Calculated properties

formula, theory, remark, hcp-hollow energy minus fcc-hollow energy [eV]
Pb monomer on Ru(0001), r2SCAN+rVV10, the program warned about an electronic state, -0.023